Simulation summary

Formula, Case, Functional, Remark, "Back-bond strength as mean ICOHP before modification, Si–Si bonds that stay intact at surface Si bonding to 1 added H [eV]", "Back-bond strength as mean ICOHP after modification, intact Si–Si bonds of surface Si bonded to 1 added H [eV]"
"Si(111), with one H on each top Si atom, after adsorbing 1.7 HCl per nm²", 1.15 nm² cell, r2SCAN+rVV10, "a rebuilt layer, which a real surface needn't reach; from a provisional projection", -5.55, -5.68